## hexagonal HfZrCTe [P-6m2]
MS-B86bl results
formation energy from the elements: -0.95 eV atom⁻¹

## tetragonal Ag2CdO4 [I4_1/a]
LDA results
formation energy from the elements: -0.54 eV atom⁻¹

## trigonal TiSnPtS6 [P3m1]
LDA results
remark: doubtful: it includes the strain energy of another functional's geometry
formation energy from the elements: -0.81 eV atom⁻¹

## tetragonal HfPtPdAg [I-4m2]
RPA@r²SCAN results
formation energy from the elements: -0.70 eV atom⁻¹

## cubic Na3TaS4 [P-43m]
SOGGA results
formation energy from the elements: -1.01 eV atom⁻¹

## tetragonal Ag2AuIn [P4/mmm]
PBEsol results
formation energy from the elements: -0.12 eV atom⁻¹

## orthorhombic TaAlRu3 [Cmcm]
r2SCAN results
formation energy from the elements: -0.47 eV atom⁻¹

## Ir2InGa [P4/mmm]
HSE06 results
formation energy from the elements: -0.41 eV atom⁻¹